Simulation summary

Within r2SCAN molecular dynamics, one impact of a neutral 25 eV Ar atom on rearranged form of amorphous SiO2 with F (incident along the normal, aimed at a point 0.1 Å from the highest Si atom, on a line that passes 0.89 Å from F 0.8 Å above the top and 0.10 Å from Si 0.4 Å below the top, slab at 0 K, depths below the host's highest atom, negative above it) (remark: one trajectory, not a mean; a learned potential made the glass) is found to have a depth of the projectile (at 1.2 fs) of -3.96 Å, a depth of the projectile (at 7.1 fs) of -3.31 Å, a depth of the projectile (at 13.1 fs) of -2.67 Å, a depth of the projectile (at 19.5 fs) of -2.03 Å, a depth of the projectile (at 21 fs) of -1.91 Å and a depth of the projectile (at 28.3 fs) of -1.42 Å. Within r2SCAN molecular dynamics, the recoil ejection of Hf from the surface of initially bare monoclinic HfO2(-111), then modified (O replaced by 2 Cl: 3.1 per nm²) (kick along the outward normal to the Hf atom, which has 5 Hf-O and 1 Hf-Cl bonds to the surface and lies 2.63 Å below the highest atom, 1.31 nm² cell at 0 K, one trajectory after a recoil of 22.56 eV) (remark: may be off, as the trajectory didn't conserve energy well) is found to have a gain in potential energy (at 109.86 fs) of 14.36 eV, a gain in potential energy (at 137.34 fs) of 15.04 eV, a gain in potential energy (at 183.61 fs) of 15.72 eV, a gain in potential energy (at 259.21 fs) of 15.42 eV, a gain in potential energy (at 321.28 fs) of 15.70 eV and a gain in potential energy (at 391.73 fs) of 16.07 eV. the F-for-O substitution in amorphous In-Ga oxide with 3 In to every 1 Ga (O site originally coordinated by three In atoms at 2.14, 2.19 and 2.28 Å) was studied in DD-PBE0 (remark: a learned potential made the glass; not checked against measurements; one site in one model), where its Fermi level, counted upwards from the conduction band minimum, at which the ion takes two electrons and parts into a neutral O vacancy and a distant ion (charge +1) equals 0.65 eV. tantalum(IV) carbide (Fm-3m) (shear plane (110), shear direction [1-10], remaining stresses zero) was studied in r2SCAN (remark: past the first instability in r2SCAN), where its strain normal to the plane (at 10.5% shear strain) equals 1.6 %, its strain normal to the plane (at 14% shear strain) equals 3.0 %, its strain normal to the plane (at 17.5% shear strain) equals 4.8 %, its strain normal to the plane (at 19.8% shear strain) equals 6.3 %, its strain normal to the plane (at 21% shear strain) equals 7.1 % and its strain normal to the plane (at 22.8% shear strain) equals 8.4 %. Within r2SCAN-D4//ωB97X-D3(BJ), the gas-phase protolysis Ir(CH2CHCHCH2)Cp + HCl → Ir(CH2CHCHCH2)Cl + CpH (remark: the same calculation in ωB97M-V missed its lab check on transition metals' reaction enthalpies) is found to have a reaction enthalpy at 298 K of 94.5 kJ/mol. Cl on the O site (Cl_O) in tetragonal rutile tin(IV) oxide (charge state +1, free-carrier scattering neglected, defect concentration 1 × 10²⁰ cm⁻³, T = 300 K, RTA) was studied in HSE06 (partly with r2SCAN force constants) + T-matrix and Boltzmann transport (remark: the same calculation in r2SCAN missed its lab check on dopants that give free carriers; the defect's scattering is probably a little low; rough, as an atom is too loosely held to be harmonic), where its phonon frequency (below which 50% of the heat is carried) equals 2.8 THz and its phonon mean free path (below which 50% of the heat is carried) equals 77 nm. Within r2SCAN, an In atom (bonded to 6 O; 2.80 Å from the defect) at interstitial H (charge -1; as a hydroxyl; nearest metals Ga at 2.4 Å, In at 2.7 Å, In at 2.8 Å, Ga at 2.8 Å and In at 3.0 Å) in a-InGaO (In:Ga = 2:1) (remark: such values missed their lab check, which had only other elements; a learned potential made the glass; it may ionize in a larger cell; metals trap two of the electrons, and in HSE06 such forms are almost never as stable as charge +1) is found to have a quadrupole coupling C_Q of ¹¹⁵In of 69 MHz and a field-gradient asymmetry η of 0.49. C-doped BP (F-43m, 6.25% of P sites substituted, 2.7×10²¹ cm⁻³) (neutral dopants in a periodic supercell, undoped r2SCAN lattice parameters, without SOC) was studied in LAK on r2SCAN geometries (remark: not checked against measurements), where its shift of the valence band edge on doping (aligned at the host's cores) equals 0.197 eV, its spectral weight kept by the valence band edge equals 98 %, its share of the valence band edge on C equals 4.2 %, its shift of the conduction band edge on doping (aligned at the host's cores) equals 0.205 eV, its spectral weight kept by the conduction band edge equals 99 % and its share of the conduction band edge on C equals 0.7 %. Within r2SCAN on r2SCAN+rVV10 geometries, a C atom (in CF; bonded to F, and to O and Zr of the surface) of reacted CF2 (split into CF (on O and Zr) and F (on Zr)) on clean m-ZrO2(-111) (coverage = 0.75/nm2) (remark: other products may be lower; less sure, as electrons probably drifted into a level that the hole pulls down) is found to have a Bader charge of C (with the core hole, counting its charge) of 0.63 e and an adsorbate's gain of Bader electrons with the core hole (which overstates the charge transfer) of 1.17. Within harmonic transition-state theory on rev-vdW-DF2, the reaction CH3CH(CH3)OH* → CH3C(CH3)OH* + H* on Rh(111) precovered with 1.9 (MeCp) per nm² (1.57 nm² cell) (remark: this method missed its lab check on clean surfaces' barriers; may be too fast, as any rise to the separated fragments isn't counted) is found to have a log10 of the forward rate constant in s⁻¹ (200 °C) of 6.1, a log10 of the forward rate constant in s⁻¹ (300 °C) of 7.3 and a log10 of the forward rate constant in s⁻¹ (400 °C) of 8.1. gallium-doped Hf0.25Zr0.75O2 in the polar Pca2_1 phase, Ga on 12.5% of cation sites with compensating V_O on 3.12% of O sites (stress-free, Zr21Hf7Ga4O62 SQS supercell, one configuration) was studied in r2SCAN (remark: not checked against measurements; the polar phase is strongly distorted), where its lattice constant a equals 5.279 Å, its lattice constant b equals 5.039 Å and its lattice constant c equals 5.084 Å. Re at the coincidence interface of Mo(110) with Ti(0001) (most stable interstitial site that displaces no host atom, one solute atom per 1.05 nm², matched at 15:14 surface cells, rotated by 0.4°, Ti strained by 1.4% and -0.6%) was studied in r2SCAN (remark: not checked against measurements; an idealized interface, with no sites tried inside the Ti; the partner has distorted; a lower, rearranged form isn't counted; may depend strongly on the coverage), where its segregation energy from a substitutional site in bulk Mo (negative if bound) equals -1.52 eV.